Computed values

formula	case	theory	remark	result
amorphous SiO2 with 4.1 × 10¹⁴ F atoms/cm²	etch step (*O)SiF3 + COF2(g) → *OCOF + SiF4(g) (COF2 breaking the last Si-O back bond; once the site has reacted with 1 HF), at the silicon atom originally bound to fluorine at 1.56, 1.57 and 1.57 Å and to oxygen at 1.61 Å, with the 1.61 Å bond being cleaved, 1.45 nm² slab model	RPBE//r²SCAN+rVV10	r2SCAN+rVV10 missed its lab check on barriers; one patch of a glass that a learned potential made; one site of one small amorphous model; the surface is metastable, as it has a lower form	barrier height ΔE‡ above the adsorbed pre-reaction complex 1.89 eV; ETS (relative to separated reactants) 2.02 eV; ΔE‡_rev (adsorbed products → TS) 2.34 eV; overall activation barrier including desorption (largest uphill energy difference from any state to a later one) 2.02 eV
hydrogen-passivated Si(100)-2×1 surface with one hydrogen atom on each dimer atom	etch step (*Si)2(*SiH)Si(NH2) + HF(g) → (*Si)2SiF(NH2) + *SiH2 (HF breaking the Si-Si dimer bond), cell area 1.18 nm²	HSE06-D3(BJ)//r²SCAN+rVV10 with a ωB97M-V cluster correction	r2SCAN+rVV10 missed its lab check on barriers	barrier height ΔE‡ above the adsorbed pre-reaction complex 1.77 eV; ETS (relative to separated reactants) 1.27 eV; Ea (reverse) 2.88 eV